DFT results

At the B3PW91 level, triclinic Zn3Mg3S5Se (space group P1) shows a calculated direct band gap of 4.014 eV.
At the HSE level, monoclinic La4Mg4N4SO3 (space group Cm) (+4.5% biaxial strain in the (001) plane, other dimensions held) shows a calculated direct band gap of 2.048 eV and a mean in-plane normal stress in the tension-positive convention of 7.161 GPa.
According to r²SCAN, Mg7S5Se2 (space group R-3m) has a calculated direct band gap of 3.523 eV.
At the r²SCAN level, rock-salt zinc oxide (space group Fm-3m) (-1.5% uniaxial strain along [111], other dimensions held) shows a calculated direct band gap of 3.061 eV. Measurements on unstrained ZnO (P63mc) find a band gap of 3.2 eV (300 K).
According to HSE, tetragonal ZnSr4O5 (space group I4/m) has a calculated direct band gap of 4.084 eV.
At the r2SCAN+D3(BJ) level, Al6Se5S (space group P3m1) (+3% biaxial strain in the (0001) plane) shows a calculated direct band gap of 1.998 eV.
According to HSE, rhombohedral C4Si (space group R3m) (-1.2% uniaxial strain along [0001]) has a calculated direct band gap of 4.464 eV.
At the DFT-LDA level, CaIn2SiO6 (space group Cc) (-1.2% biaxial strain in the (001) plane) shows a calculated direct band gap of 2.191 eV.